With r²SCAN+rVV10, we obtain for GaPt5 (Cmmm) a density of states within about 0.2 eV of the Fermi energy of 0.812 states/eV per atom. Calculations on rock-salt GaTe (Fm-3m) with HISS+SOC yield a density of states within about 0.2 eV of the Fermi energy of 0.375 states/eV per atom and an average band velocity magnitude at E_F of 11.90 10⁵ m/s. With PBEsol, we obtain for PbGeSTe (Cm) (remark: without LO-TO splitting) a highest Γ-point phonon frequency of 233 1/cm. Calculations on Al3Ga2InAs6 (P3m1) ((0001) plane strained biaxially by +4.5%) with PBEsol (remark: without LO-TO splitting) yield a highest Γ-point phonon frequency of 352 1/cm. With HSE12, we obtain for Cu3V (Pm-3m) (remark: without LO-TO splitting) a highest Γ-point phonon frequency of 245 1/cm. Calculations on SnAgSb2 (Cmmm) with PET-MAD-S 1.6 (machine-learned potential) yield a formation energy from the elements of 0.15 eV atom⁻¹. Calculations on Co6Ti4ScLu (I4/mmm) with r²SCAN (remark: without LO-TO splitting) yield a highest Γ-point phonon frequency of 321 1/cm. With PBEsol, we obtain for AgZnScY (F-43m) a bulk modulus of 79 GPa. With r²SCAN0+SOC, we obtain for ZnMgCd4Se5Te (Cm) ((001) plane strained biaxially by -2%) a calculated bandgap of 2.43 eV. Calculations on AcLaLi4K2As4 (C2/m) with r²SCAN+SOC (remark: doubtful: it includes the strain energy of another functional's geometry) yield a formation energy from the elements of -1.09 eV atom⁻¹. Calculations on Y4Ir3Pd (P4/mmm) with rMS-RPBEl yield a formation energy from the elements of -0.77 eV atom⁻¹. With evGW@r²SCAN, we obtain for AlInSe2 (Cc) a calculated bandgap of 2.28 eV.